DFT results

PBEsol run on IrCo₂Al intermetallic in #71 finished: DOS near EF (about ±0.2 eV) = 1.027 states/eV per atom, average Fermi velocity = 2.339 10⁵ m/s, electron spin polarization in an energy window around EF = -53.68 %, maximum local spin moment = 1.572 Bohr magnetons
r²SCAN run on SrCa intermetallic in #123, neutral v_Ca, supercell of 32 atoms finished: average outward relaxation of the first-neighbor shell around the defect = 0.016 Å, max. displacement of host atoms = 0.103 Å
PBE run on ScGaAl2N4 in P4mm finished: harmonic average of the effective mass of holes over crystal directions = 0.316 m_0
PBE run on titanium tantalum niobium nitride (TiTa₂Nb₂N₅) in #12, (100)-oriented surface, 10.4 Å thin film finished: workfunction = 3.38 eV
PBE run on TaW in Cmmm, (010) surface, 4.6 Å film finished: surface energy γ = 2.75 J m⁻²
LDA run on Fe₂Ni intermetallic in #164, (0001)-oriented surface, 12.1 Å thin film finished: DOS near EF (about ±0.2 eV) = 1.282 states/eV per atom, electron spin polarization in an energy window around EF = -66.63 %, maximum local spin moment = 3.037 Bohr magnetons
MS2 run on titanium oxide (TiO), (112̄0) thin film, film thickness ~8 Å finished: workfunction = 3.96 eV
PBE+D3(BJ) run on tantalum sulfide (Ta₂S₅) in #12 finished: average layer spacing d_avg = 5.427 Å
PET-OMAD-S (machine-learned potential) run on B₂AsSb(112̄0) in #160, 3.5 Å thin film finished: surface energy γ = 1.04 J m⁻²
r2SCAN+SOC run on tantalum niobium sulfide (Ta₃NbS₈) in #164, 2D slab, 1 ML (remark: doubtful) finished: DOS near EF (about ±0.2 eV) = 0.480 states/eV per atom
PBE run on scheelite-type WBaO₄(001), 9.7 Å thin film finished: calculated VBM–CBM gap = 4.53 eV
PBE run on barium calcium zirconium oxide (BaCaZr₂O₆) in #44, (100)-oriented surface, 11.8 Å thin film (remark: doubtful: the cells may differ in a second way, such as a distortion that only some of them made, so their differences needn't come from the stated change) finished: ionization potential (IP) = 5.40 eV